We ran rev-vdW-DF2 on an ordered monolayer of the sulfonic acid C6H6O3S (R-SO3H → RSO3* + ½ H2, R = phenyl) on bare Cu(111) surface (3.64 molecules per nm², 1 per cell) (remark: this kind of calculation missed its lab check) and found that its monolayer thickness (top atom of the uncoated surface to top atom of the molecules, excluding H) is 6.4 Å.